First-principles data

Ti₂KBr₈ (space group P1̄) by r2SCAN+U+rVV10 => computed Eg 0.70 eV
CoLa₂F₈ (space group C2/m) by HSE06 => computed Eg 5.02 eV
BaSeF (space group C2/m) by GW (G0W0@r2SCAN) => computed Eg 4.02 eV
SrNi2P2 (space group P4/nmm) by HSE06 => computed Eg 0.00 eV; vs experiment: SrNi2P2 (phase not stated): band gap 0 eV (a metal, no gap)
Fe₁₃Mn₃ (space group Amm2) by r2SCAN => computed Eg 0.00 eV
MnGeF₆ (space group R3̄) by HSE06 => computed Eg 5.21 eV
RuMoV₆ (space group P4/mmm) by r2SCAN => computed Eg 0.00 eV
NaH₂AsO₄·H₂O (space group P2₁/m) by HSE06 => computed Eg 6.12 eV
C10H16Ga2 (space group P21/c) by HSE06 => computed Eg 4.43 eV
BiAu₄Sb₃ (space group Pm3̄m) by HSE06 => computed Eg 0.00 eV
Mo₆TlO₁₇ (space group P3̄m1) by HSE06 => computed Eg 0.00 eV; vs experiment: band gap 0 eV (metallic, no gap)
Ag2SiSe3 (space group Cmc21) by HSE06 => computed Eg 1.49 eV
NpCsF₅ (space group C2/c) by HSE06 => computed Eg 4.11 eV
CuRb₄Sb₂Cl₁₂ (space group C2/m) by r2SCAN+U+rVV10 => computed Eg 0.00 eV; vs experiment: CuRb4Sb2Cl12 (phase not stated): band gap 0.9 eV
Cd4Te2SeS (space group I-42m) by GW (G0W0@r2SCAN) => computed Eg 1.60 eV
strontium metaphosphate (space group P1̄) by r2SCAN => computed Eg 6.07 eV; vs experiment: SrP2O6 (amorphous): optical gap 6.8 eV (VUV transmission edge)